According to MACE-MPA-0 (machine-learned potential), InScGaAlO6 in R3, #146 (SL with (m, n) = (2, 2)) has an energy of formation of -2.59 eV/atom.
At the GGA-PBE level, Ta2MoCo in Fm-3m, #225 shows a volume of 15.7 Å³/atom.